Simulation summary

One He atom in MgSiO3 in the amorphous state (most stable site in a single supercell, center 2.76 Å from the nearest unperturbed host atom, shortest guest–host distance d(He–O) = 2.77 Å) was studied in r2SCAN+rVV10 (remark: not checked against measurements; a learned potential made the glass), where its insertion energy (from the gas phase, negative when bound) equals -0.03 eV and its change in zero-point energy on dissolution equals 0.02 eV.
An Au dopant on a Ce site in cubic CeO2 (using elemental reference phases for the atomic chemical potentials) was studied in HSE06 (remark: a hybrid suits this metal reservoir poorly; not checked against measurements), where its ΔH_f (E_F = E_VBM + E_g/2) equals 13.02 eV, its energetically most favorable charge state, Fermi level halfway between VBM and CBM equals -1 e, its formation energy (charge +1, Fermi level at VBM) equals 12.77 eV and its formation energy (charge -1, Fermi level at VBM) equals 14.83 eV.
P migration by the interstitial mechanism in Ti [P63/mmc] (in the fastest direction, within the (001) plane) was studied in r2SCAN + harmonic transition-state theory (remark: not checked against measurements; most of the impurity would be trapped at vacancies, so a measured diffusivity would be lower; reaching this path from the most stable site may cost more), where its log₁₀[D(100 °C)/(m² s⁻¹)] equals -15.9, its log₁₀[D(400 °C)/(m² s⁻¹)] equals -11.3, its log₁₀[D(800 °C)/(m² s⁻¹)] equals -9.1, its Arrhenius activation energy E_a of diffusion at 400 °C equals 0.77 eV and its log₁₀ of the diffusivity prefactor in m²/s at 400 °C equals -5.5.
Within harmonic transition-state theory on optB88-vdW//rev-vdW-DF2, the surface reaction Al(CH3)3Cl(ads) + Rh(CO)2(ads) → Al(CH3)2Cl(ads) + Rh(CH3)(CO)2(ads) on Rh(100) (remark: the same calculation in rev-vdW-DF2 missed its lab check on barriers; the path may rise further; only an estimate, as no saddle converged; further bonds break past the saddle) is found to have a log10 of the backward rate constant in site⁻¹ s⁻¹ at 300 °C and unit coverages of 0.6.
Within HSE06, the (H_i–Vac_Ga) defect complex in zinc-blende gallium monophosphide (charge -1, spin 1/2, about Cs symmetry, nucleus: P with 3 Ga at 2.32 to 2.34 Å, 3.67 Å from the atom with the most spin, mean of 2 alike) (remark: the isotropic part lacks core polarization) is found to have a ³¹P isotropic hyperfine interaction a_iso of 105 MHz and an anisotropic part of the ³¹P hyperfine tensor, (A∥ − a_iso)/2 of 16.4 MHz.
Interstitial He diffusion in dinickel silicide [Pnma] (highest TS for [010] diffusion, He coordination: 3 Ni + 1 Si) was studied in r2SCAN, where its energy ħω of the lower of the two He modes transverse to the diffusion path (frozen lattice) equals 66 meV and its higher He vibrational frequency ħω normal to the jump path in a rigid host lattice equals 78 meV.
Within r2SCAN+rVV10, the reaction O-H* + O-AlMeCl* → (O)2AlCl* + CH4 (later ligand exchange; following O-H* + AlMe2Cl → O-AlMeCl* + CH4; the grafted Al is bonded to one O and one OH of the surface) on hydroxylated (0001) surface of hexagonal La2O3 with 10.0 OH groups per nm² (periodic surface cell, 1.20 nm²) (remark: not checked against measurements; includes a rearrangement after desorption) is found to have a desorption energy of the gas-phase product of -0.44 eV.
Within r2SCAN+rVV10, the reaction Zr-O + HBr → Zr-Br + H-O of one molecule with one Zr-O bond in amorphous ZrO2 (at one 2.18 Å bond picked as typical, with the attacked Zr bonded to 7 O, and the leaving O to 3 Zr at angles of 102° and 103° to the bond) (remark: a learned potential made the glass; the attacked bond doesn't fully break) is found to have a calculated electronic gap of the cell at k = 0 in the transition state (TS) of 3.91 eV and a calculated zone-centre energy gap of the cell at the product geometry of 4.00 eV.
Within r2SCAN+rVV10//rev-vdW-DF2, the reaction (MeCp)* + O* → cyclo[C(CH2)CHCHCHCH]* + OH* on Ir(100) (remark: not checked against measurements) is found to have an energy of reaction with all species adsorbed separately of -0.59 eV.
near-interface N_O in an a-Al2O3/a-InGa3Zn2O8 stack (1.2 Å from interface 1 in a-Al2O3, coordinated by 2 Al and 1 Ga) was studied in HISS (remark: one site in one model; includes a wider rearrangement of the stack; not converged with the cell's size; an unsure charge correction; the same calculation in HSE06 missed its lab check), where its defect effective U parameter centered on charge state +4 equals 0.64 eV and its defect effective U parameter centered on charge state +3 equals -0.46 eV.
a pseudomorphic Ru overlayer on W(110) at 1 ML coverage was studied in PBEsol (remark: the clean slab's structure differs between functionals; the added element's arrangement is assumed), where its d-band centre of top-layer Ru with respect to E_F equals -1.17 eV.
An O atom (bonded to 1 In, 1 Ga and 2 Zn; to 2 In and 2 Zn without the defect; 2.83 Å from the defect) at interstitial H (charge -1; as a hydroxyl; nearest metals In at 2.5 Å, In at 2.6 Å, Zn at 2.6 Å, Zn at 2.7 Å and Zn at 2.7 Å) in amorphous In-Ga-Zn-O (In:Ga:Zn = 3:1:2) was studied in LAK on r2SCAN geometries (remark: such values missed their lab check; a learned potential made the glass; metals trap two of the electrons, and in HSE06 such forms are almost never as stable as charge +1; includes a lasting rearrangement of the glass), where its ¹⁷O QCC (C_Q) equals 1.98 MHz.
A Tc_Si center in α-quartz silicon(IV) oxide [P3_221] (net charge +1, spin quantum number 1, approx. C2 local symmetry) was studied in r2SCAN on HSE06 geometries, where its spin population summed over all O atoms equals 0.61 electrons, its spin population summed over all Si atoms equals 0.03 electrons and its spin population summed over all Tc atoms equals 1.35 electrons.
Within r2SCAN ΔSCF on r2SCAN+rVV10 geometries, an N atom (bonded to 2 C and Hf, and to Ga of the surface; N-C 1.47 to 1.48 Å, N-Hf 2.52 Å, N-surface Ga 1.94 Å; one of 2 alike) of intact adsorbed Hf(NMe2)4 on clean β-Ga2O3(010) surface (adsorbate coverage of 0.73 per nm²) (remark: its lab check passed, but had no case like this; the surface is metastable, as it has a lower form; partly dissociated, with a bond stretched by over 18%; a bond of the surface opens) is found to have a N 1s binding energy (referenced to the vacuum level of the adsorbate-free surface, calibrated to one measured line) of 404.41 eV.
Mo(NH3)P(PF3)3(ad) → Mo(NH3)(PF3)3(ad) + P(ad) on β-Mo2N(001) (Mo/N-terminated) was studied in RPBE//rev-vdW-DF2 (remark: the barrier may be too low, as DFT didn't follow the whole path), where its barrier height from the adsorbed reactant to the transition state equals 0.44 eV.
Within optB88-vdW//rev-vdW-DF2, SiH2Cl2(ads) on TiSi2(111) (C54 phase, Si-terminated, precovered with CH3CH(CH3)O at 4.4 × 10¹⁴ cm⁻²) (cell cross-section 1.36 nm^2) (remark: the same calculation in rev-vdW-DF2 missed its lab check on clean surfaces; the surface itself rearranges; the layer rearranges into a lower form than its reference; an adsorbed state may be short-lived; the search may have missed a lower arrangement of the layer; it binds differently on the clean surface) is found to have a change in adsorption energy relative to the clean surface (positive = weaker binding) of 0.05 eV.
Within r2SCAN, disilicon dinitride oxide [Cmc2_1] (sinoite structure, c < b < a convention, loaded in tension along [001], lateral stresses free to relax) is found to have a minimum eigenvalue of the acoustic tensor at 17.5% tensile strain of 45.3 GPa.
A surface Hf atom (bonded to 6 O, and to N of the adsorbate; 1.5 Å below the adsorbate-free surface's top heavy atom) beside the adsorbed product of the step O-Ta(NtBu)(NEt2)2* + H2O → O-Ta(NtBu)(NEt2)(OH)* + HNEt2 (earlier: Ta(NtBu)(NEt2)3 binds at O-H and loses NEt2 as HNEt2) on hydroxylated m-HfO2(-111) slab with 2.3 singly coordinated and 2.3 bridge-bonded OH groups per nm² of surface (adsorbate coverage of 0.76 per nm²) was studied in r2SCAN+rVV10 (remark: the product may have lower forms), where its shortest Hf-O bond distance equals 2.03 Å, its d_max(Hf–O) equals 2.25 Å and its substrate–adsorbate bond distance d(Hf–N) equals 2.23 Å.
Within HSE06 on r2SCAN geometries, an O atom (bonded to 2 Ga; to 1 In and 2 Ga without the defect; 3.63 Å from the defect) at interstitial H (charge -1; as a hydroxyl; nearest metals Ga at 2.5 Å, Ga at 2.6 Å, Ga at 2.8 Å, Ga at 3.0 Å and Ga at 3.2 Å) in amorphous oxide of In and Ga in the atomic ratio 1:5 (remark: such values missed their lab check; a learned potential made the glass; metals trap two of the electrons, and in HSE06 such forms are almost never as stable as charge +1; includes a lasting rearrangement of the glass; the sign means little, as η is near 1) is found to have a ¹⁷O QCC (C_Q) of -4.49 MHz.
One Ne atom in Al2SiO5 in the amorphous state (static geometry at the minimum-energy site of one simulation cell, centre 2.54 Å from the closest atom of the guest-free glass, closest contact Ne···O = 2.61 Å) was studied in r2SCAN+rVV10 (remark: a learned potential made the glass), where its rigid-host harmonic ω_max of the guest equals 190 cm⁻¹, its ω_harm of the guest (2nd highest mode, fixed host) equals 140 cm⁻¹ and its 3rd highest harmonic frequency from the guest-only partial Hessian equals 110 cm⁻¹.
Within rev-vdW-DF2, the decomposition of surface-bound HCO to surface-bound CH and O on Si-terminated ZrSi2(021) (c < a < b) (remark: this method missed its lab check; no saddle was found on the path) is found to have an E_a along the proposed path (from the adsorbed reactant) of 0.55 eV.
Re interstitial in a-Ru70Ta30 (initial guess: largest voids, structure relaxed, mean across sites) was studied in RPBE on r2SCAN geometries (remark: not checked against measurements; a learned potential made the glass), where its E_sol vs. bulk Re equals 0.25 eV and its solution energy at the easiest hop's saddle against bulk Re equals 1.78 eV.
Within LDA, a bilayer of SnSSe (Se-Sn-S from the bottom) on SnSe2 sliding from AbC AbC to AbC BcA stacking (sites lettered from the bottom, anions in capitals, strained to a common lattice) (remark: not checked against measurements) is found to have a lattice const. of 3.732 Å, a change in the electrostatic potential rise from the vacuum below to the vacuum above of 3.8 mV, a switchable P_2D (half the absolute change in vertical dipole per area) of 0.017 pC/m, an energy barrier for sliding out of AbC AbC stacking of 44.67 meV per unit cell, a sliding energy barrier per unit area, starting from AbC AbC stacking of 3.702 meV/Å^2 and a barrier to interlayer sliding from the AbC BcA stacking order of 4.93 meV per unit cell.
Within HSE06, Hf on Al's site next to a vacancy of Al in wurtzite AlN [P63mc] (charge 0, spin 1, about Cs symmetry) is found to have a spin population summed over all Al atoms of 0.02 electrons, a spin population summed over all Hf atoms of 0.00 electrons and a spin population summed over all N atoms of 1.98 electrons.